Crystal & Symmetry & Case & Functional & Remark & Result \\
\hline
C$_{10}$H$_{8}$BrP$_{3}$O$_{2}$ & P2$_{1}$/m & - & HSE06+D3(BJ) & - & calculated minimum direct band gap 3.224 eV; reciprocal of the direction-averaged inverse hole effective mass 2.714 m0 \\
BaRh$_{3}$Ge$_{2}$ & P6/mmm & - & PET-OMAD-S (machine-learned potential) & - & Hill-averaged shear modulus G$_{H}$ 66.66 GPa; isotropic Young's modulus in the Voigt–Reuss–Hill (VRH) scheme 171.3 GPa; C$_{11}$ 201.4 GPa; C$_{12}$ 64.91 GPa; C$_{13}$ 110.5 GPa; C$_{33}$ 244.3 GPa \\
CdGe$_{2}$ & R$\bar{3}$m & cell parameters taken from MgGe$_{2}$ & GGA-PBEsol & - & Debye temperature derived from elastic moduli 215.9 K \\
Fr$_{2}$CuCl$_{5}$ & P4/mmm & (001) in-plane biaxial strain of +0.75% & r²SCAN & doubtful: the k-mesh, or the interpolation on it, may be too coarse & max. atomic spin moment m$_{s}$ 0.540 μB \\